| Compound | Space group | System | Method | Remark | Result | lab value |
|---|---|---|---|---|---|---|
| Na2Cu2CrTe4 | C2/m | - | DFT (r2SCAN) | - | shortest interatomic distance 2.600 angstrom | - |
| Cd3Hg2STe4 (11-20) | R3m | film thickness 9.0 Å | DFT (r2SCAN) | - | EA 4.04 eV | - |
| Sc4Pd2NiZn | R-3m | neutral missing Ni atom (v_Ni), pure-element reservoirs, 32-atom supercell | hybrid DFT (HSE06) | doubtful: it includes the strain energy of another functional's geometry | E_form 1.29 eV | - |
| BaAuAl2Ge | I4mm | - | PET-MAD-S 1.6 (machine-learned potential) | - | lowest ω_opt(Γ) (< 0 if imaginary) 87.69 cm-1 | - |
| Ti2MoPd | Fm-3m | neutral interstitial N (N_i), pure-element reservoirs, 32-atom supercell | SevenNet-l3i5 (machine-learned potential) | - | E_form -1.22 eV | - |
| AuAsTe | C2/m | (100) surface, 17.2 Å film | hybrid DFT (HSE06) | - | calculated E_gap 0.00 eV | - |
| PdCu3 (100) | I4/mmm | film thickness 7.4 Å | HISS+SOC | doubtful: the k-mesh, or the interpolation on it, may be too coarse | WF 4.63 eV | - |
| ZrTaAlC | P63mc | (10-10) surface, 5.5 Å film | hybrid DFT (HSE06) | - | density of electronic states g(E) within roughly 0.2 eV on either side of the Fermi level 0.433 states/eV per atom | - |
| IrSnS4 | P2/m | sheet, 2 layers | HSE06+D3(BJ) | doubtful: the cells may differ in a second way, such as a distortion that only some of them made, so their differences needn't come from the stated change | calculated E_gap 1.12 eV | - |
| Ru2CuAl3 | P4/nmm | neutral interstitial C (C_i), pure-element reservoirs, 24-atom supercell | r2SCAN+SOC | doubtful: it includes the strain energy of another functional's geometry | E_form 3.35 eV | - |
| Co4NiCu2 | C2/m | - | DFT (PBEsol) | - | E_form 0.08 eV per atom | - |
| LiRhS2 | P-3m1 | - | SCAN | - | me* 0.60 mₑ | - |
| LiScNiSi | F-43m | neutral antisite Li on the Sc sublattice (Li_Sc), simulation box of 32 atoms | DFT (r2SCAN) | - | mean outward relaxation of the nearest neighbours around the defect -0.124 angstrom; maximum change in position of a host atom 0.266 angstrom | - |
| Au3Cu2In | Cmmm | - | DFT (PBEsol) | without LO-TO splitting | highest-frequency Γ mode without LO–TO splitting 193 cm-1 | - |
| CdO | P63/mmc | (10-10) surface, 10.0 Å film | DFT (PBEsol) | - | calculated E_gap 0.28 eV | bulk CdO (Fm-3m): optical gap = 2.5 eV (direct) |
| NbMoCoAl9 | P312 | Zn substituting for Al (site 3 of 4), 1 in 27 | DFT (r2SCAN) | - | lattice parameter along the a axis 4.888 angstrom; unit-cell edge length c 8.688 angstrom; average distance from the dopant site to its 12 nearest neighbors 2.784 angstrom; relative change in volume per atom -0.160 % | - |
| GaAl2As2Sb | Imm2 | (010) surface, 12.4 Å film | DFT (r2SCAN) | - | surface formation energy 0.86 J m⁻² | - |
| La6GaSn2 | - | (10-10) slab, film thickness ~7 Å, plane indexed on the ordered lattice, Sc replacing the outermost La atoms | HSEsol | - | calculated E_gap 0.00 eV | - |
| Sc6CoNiIn4 | I4/mmm | - | optB88-vdW | - | calculated E_gap 0.00 eV | - |
| In2Ga2AlSb5 | I-4m2 | (100) surface, 8.9 Å film | WC | - | calculated E_gap 0.67 eV | - |
| Al4Ga4SeSTe10 | P1 | - | hybrid DFT (HSE06) | doubtful: it includes the strain energy of another functional's geometry | alloy formation enthalpy from the Cm parent compounds Al2Ga2STe5 and Al2Ga2SeTe5 -0.383 meV/atom | - |
| Mg6CoNiAu4 | I4/mmm | - | SevenNet-l3i5 (machine-learned potential) | - | E_form -0.39 eV per atom | - |
| Ba2PtZn2 | C2/m | Pd substituting for Pt, 1 in 6 | PET-OMat-S (machine-learned potential) | - | energy of substitution 0.43 eV | - |
| LaPdSi (100) | I4_1md | film thickness 8.5 Å | r2SCAN+D3(BJ)-ATM | - | density of electronic states g(E) within roughly 0.2 eV on either side of the Fermi level 0.552 states/eV per atom | - |
| Zr2Ti2CrN5 | R3m | neutral missing Zr atom (v_Zr) (site 2 of 2), simulation box of 40 atoms | SCAN+rVV10 | doubtful | total spin moment per cell 10.26 Bohr magnetons | - |
| CaLa4Zn5 | P4/mmm | (110) surface, 10.4 Å film | DFT (r2SCAN) | - | density of electronic states g(E) within roughly 0.2 eV on either side of the Fermi level 0.733 states/eV per atom | - |
| Al3GaSe2S2 | Cm | - | rev-vdW-DF2 | doubtful | me* 0.72 mₑ | - |
| manganese aluminum (MnAl) | P4/mmm | In substitutional on Al (In_Al), 1 of 16 replaced | DFT (r2SCAN) | doubtful: it includes the strain energy of another functional's geometry | energy of substitution 1.26 eV | - |
| BaAl2O4 | Ama2 | - | DFT (PBEsol) | - | bulk modulus K 88 GPa | - |
| ZrSnSSe3 | Pmn21 | - | HSE06+D3(BJ) | - | calculated E_gap 0.46 eV | - |
| Mo2ReSe6 | Cm | sheet, 2 layers | rVV10 | - | density of electronic states g(E) within roughly 0.2 eV on either side of the Fermi level 0.523 states/eV per atom | - |
| ScAu5 | - | (010) slab, thickness ≈ 8 Å, Pt substituted for the outermost Au | hybrid DFT (HSE06) | - | calculated E_gap 0.00 eV | - |